Formula	Symmetry	Case	Theory	Remark	net spin magnetisation per cell [Bohr magnetons]	Highest spin moment of any atom [Bohr magnetons]
HgGaAlS3Se	P1	Sb substituting for Hg, 1 in 5	r2SCAN meta-GGA	-	1	0.308
ZrHfS3Te	P2/m	Sb-on-Hf substitution (4-fold site), 1 in 4	HSE06+D3(BJ)	doubtful	0.000	0.000